| compound | space group | system | theory | formation energy [eV per atom] |
|---|---|---|---|---|
| La2SbBi | R-3m | - | PET-OMat-S (machine-learned potential) | -1.15 |
| BrCY | C2/m | atomically thin sheet, 1 layer | PBE+D3(BJ) | -1.23 |